Simulation summary

Task: estimate the optB86b-vdW result for WV4C5 in P-6m2.
Answer: density of states within about 0.2 eV of the Fermi level 0.948 states/eV per atom

Task: estimate the r2SCAN meta-GGA result for Ga2AlAsTe3 in Cm.
Answer: lattice constant a 13.77 Å, lattice constant b 4.127 Å, lattice constant c 7.219 Å, density 5.116 g/cm³, mean distance to the nearest neighbour 2.542 Å and β of the conventional cell 98.88 °

Task: estimate the rVV10 result for NbV2Au3 in P4/mmm.
Answer: density of states within about 0.2 eV of the Fermi level 1.226 states/eV per atom

Q: What does r2SCAN meta-GGA give for NbSbO5 in P4/n?
A: The computed smallest direct gap is 3.142 eV.

Q: What does r2SCAN+rVV10 give for CoAsS4 in C2/m?
A: The lowest optical phonon at the zone centre (negative if imaginary) is 150.0 cm⁻¹.

When Cr2S3 (phase not stated) is measured, the band gap is 0.9 eV.
Q: What does LC-ωPBE give for dichromium trisulfide in R-3c?
A: The computed band gap is 6.08 eV.

Q: What does HSE06 hybrid DFT give for LaAg2Zn2 in Fmmm?
A: The volume is 21.4 Å³/atom.

Q: What does r2SCAN+SOC give for Nb4N3 in R-3m (remark: doubtful: it includes the strain energy of another functional's geometry)?
A: The energy of formation is -1.01 eV/atom.

Q: What does DFT-LDA give for Hf3Zn in P4/mmm?
A: The lowest optical phonon at the zone centre (negative if imaginary) is 86.65 cm⁻¹.

Task: estimate the r2SCAN+rVV10 result for YNi4Al in Cmmm.
Answer: volume 13.7 Å³/atom

Q: What does r2SCAN meta-GGA give for CaLaAuIn in F-43m?
A: The energy of formation is -0.71 eV/atom.

Q: What does r2SCAN meta-GGA give for Y2MgAl in P4/mmm?
A: The density is 3.747 g/cm³, the mean distance to the nearest neighbour is 3.180 Å, the lattice constant a is 3.689 Å, the lattice constant c is 7.460 Å and the mean distance from the Mg site to its 8 nearest neighbours is 3.263 Å.

Task: estimate the r2SCAN meta-GGA result for FrKI2 in R-3m (biaxial ε_∥ = +1.5%, (0001) plane) (remark: without LO-TO splitting).
Answer: top optical phonon 100 cm-1

Task: estimate the DFT (PBEsol) result for Pb2HfGeN4 in Cm.
Answer: hole mass (harmonic mean over directions) 0.763 m_e, shear modulus (Hill average) 45.15 GPa, Young's modulus (Hill average) 115.8 GPa, Poisson's ratio (Hill average) 0.282 and longitudinal speed of sound in a polycrystal 3.997 km/s

Task: estimate the DFT-LDA result for Hf3Pd3Cu2AuIn3 in Imm2 (remark: doubtful: it includes the strain energy of another functional's geometry).
Answer: energy of mixing from HfPdCuIn and HfPdAuIn in the F-43m structure 6.628 meV/atom

Q: What does DFT (PBEsol) give for ordered Ba0.5Sr0.5CuSF in P4mm?
A: The bulk modulus is 73 GPa.

Task: estimate the BEEF-vdW result for HfSe2Br2 in C2/m.
Answer: computed band gap 1.42 eV

Task: estimate the r2SCAN meta-GGA result for Zn6S2Se3Te in P3m1.
Answer: hole mass (harmonic mean over directions) 0.333 m_e

Task: estimate the r2SCAN meta-GGA result for Hg2Zn4S3Se3 in P3m1 (remark: without LO-TO splitting).
Answer: top optical phonon 331 cm-1

Q: What does DFT (PBEsol) give for hcp gold (+0.5% strain applied along the [11-20] axis) (remark: doubtful: the k-mesh, or the interpolation on it, may be too coarse)?
A: The energy relative to the unstrained cell is 0.189 meV/atom and the uniaxial stress, positive in tension is 0.701 GPa.

Q: What does rSCAN give for Cu2Au in Immm (cell parameters taken from Pd2Au)?
A: The computed band gap is 0.00 eV.

Task: estimate the HSE06 hybrid DFT result for TaRuFeZn in F-43m.
Answer: computed band gap 0.00 eV

Q: What does r2SCAN meta-GGA give for Ge3Se4O2 in P1 (biaxial ε_∥ = -2.4%, (010) plane)?
A: The lattice constant a is 5.804 Å, the lattice constant b is 6.116 Å, the lattice constant c is 6.594 Å, the density is 4.621 g/cm³, the mean distance to the nearest neighbour is 2.035 Å and the shortest distance from Ge to its first shell of neighbours is 1.766 Å.

Task: estimate the HSEsol result for SrLaIr in Cmcm.
Answer: density of states within about 0.2 eV of the Fermi level 0.609 states/eV per atom

Task: estimate the PET-OMAD-S (machine-learned potential) result for BaLi2Se2 in I4/mmm.
Answer: energy of formation -1.55 eV/atom

Q: What does DFT (PBEsol) give for ordered Cd0.5Mg0.5S in Pmn2_1 (-1.2% strain applied along the [001] axis)?
A: The computed smallest direct gap is 1.950 eV.

Q: What does PBE0 give for Cs2KLaI6 in Fm-3m?
A: The highest zone-centre vibration of the computed cell is 141.2 cm⁻¹.

Task: estimate the r2SCAN meta-GGA result for PNO in I2_12_12_1 (-3% biaxial (010) strain at constant perpendicular cell length).
Answer: computed smallest direct gap 6.250 eV

Task: estimate the r2SCAN meta-GGA result for ordered Mg0.5Zn0.5S in P-4m2.
Answer: mean lattice thermal conductivity at 300 K 17.28 W/(m K), lattice thermal conductivity across the c axis at 300 K 18.27 W/(m K), lattice thermal conductivity along the c axis at 300 K 15.29 W/(m K) and mean lattice thermal conductivity at 300 K with a single isotope of each element 18.17 W/(m K)

Q: What does r2SCAN meta-GGA give for Ca2ZnAl3 in R-3m?
A: The density is 3.022 g/cm³, the mean distance to the nearest neighbour is 2.948 Å, the lattice constant a is 5.637 Å, the lattice constant c is 13.57 Å and the mean distance from the Zn site to its 6 nearest neighbours is 2.786 Å.

Task: estimate the DFT (PBEsol) result for InAuNiSn in P3m1.
Answer: density of states within about 0.2 eV of the Fermi level 0.500 states/eV per atom, mean Fermi velocity 7.635 10⁵ m/s, shear modulus (Hill average) 35.83 GPa, Young's modulus (Hill average) 96.90 GPa, elastic constant C11 139.3 GPa and elastic constant C12 92.58 GPa

Q: What does PET-OMat-S (machine-learned potential) give for ReFeCo in P3m1?
A: The lowest optical phonon at the zone centre (negative if imaginary) is 89.28 cm⁻¹.